Simulation summary

When tetragonal NiPdIn2 (P4/mmm) is calculated with SCAN (remark: doubtful: it includes the strain energy of another functional's geometry), the mixing energy relative to PdIn and NiIn in the Pm-3m structure is 32.51 meV per atom.